Simulation summary

Ag2MgGeS4 (I-4), electrons / HSE06 + spin-orbit coupling / thermopower S with 1e+18 carriers/cm³ at 300 K -307 μV/K / thermopower S with 1e+19 carriers/cm³ at 300 K -131 μV/K / thermopower S with 1e+20 carriers/cm³ at 300 K -35 μV/K
tetragonal CuAg$_{2}$SbSe$_{4}$ (I$\bar{4}$2m, no. 121) / r²SCAN+rVV10 / average phonon frequency 120 cm^-1 / Debye temperature Θ$_{D}$ based on the mean phonon frequency ⟨ω⟩ 230 K / max. phononic bandgap width 12 cm^-1 / vibrational energy at 0 K 22.3 meV atom⁻¹ / c$_{v}$ at 298 K 0.269 J g⁻¹ K⁻¹
triclinic C$_{2}$H$_{8}$NNaO$_{6}$P$_{2}$ (P$\bar{1}$, no. 2) / r²SCAN+rVV10 and r²SCAN / Fröhlich coupling constant α for electrons 2.52 / electron polaron binding energy E$_{p}$ 182 meV / electron polaron mass 1.3 m0 / hole polaron coupling constant (Froehlich alpha) 5.39 / binding energy E$_{pol}$ of a hole polaron 407 meV / ⟨ħω_LO⟩ 69 meV
SrYBO4 (P21/m) / DFT (r2SCAN) (remark: without LO-TO splitting) / highest optical phonon frequency at Γ 959 cm^-1